Calculated properties

Crystal  Space group  Method  Result
Ba4SrFeSb2O12  Aea2  r²SCAN+U  maximum local magnetic moment 3.15 Bohr magnetons; magnetic polarization J 0.00 T; E(lowest non-FM order) − E(FM) -1 meV per magnetic atom
LiMg6AlO8 (110)  Fm-3m  r²SCAN+rVV10  surface energy per unit area 2.58 J/m2